DFT results

polar o-phase (Pca21) ZrO₂ (111) film with 5 layers of metal ions and vacuum on both sides, polarization along c, 1 OH⁻ adsorbed on the positive surface and 1 H⁺ on the negative surface per 46 Å² cell | PBEsol on r2SCAN+rVV10 geometries (remark: not checked against measurements; sensitive to the arrangement of H) | ΔE_vac (P+ surface minus P− surface) 0.36 eV
freestanding HfO₂ thin film with (111) surfaces and 5 cation layers derived from the cubic P4̄3m structure, at -6% biaxial strain, bare, held to its symmetry | r2SCAN+rVV10 (remark: not checked against measurements; keeps its phase only while its symmetry is held) | ΔE_vac (P+ surface minus P− surface) -0.32 eV
polar o-phase (Pca21) Hf₀.₅Zr₀.₅O₂ (011) film with 8 layers of metal ions and vacuum on both sides, c as the polar axis, Hf and Zr alternating plane by plane, 37 Å² slab cell carrying 1 added Cl⁻ on its positive face and the same number of added H⁺ on its negative face | HSE06 on r2SCAN+rVV10 geometries (remark: not checked against measurements; sensitive to the arrangement of H) | ΔE_vac (P+ surface minus P− surface) 2.82 eV